First-principles data

formula, system, theory, average bond length of Ga in the domain interior [angstrom], average length of the bonds formed by Ga at the domain boundary [angstrom], average bond distance around Ga in the transition state of domain-wall migration [angstrom]
the 180° domain wall on (10-10) in wurtzite GaN, "the zigzag inversion boundary IDB*, at -1% biaxial strain across the polar axis", r2SCAN+rVV10, 1.934, 1.927, 1.919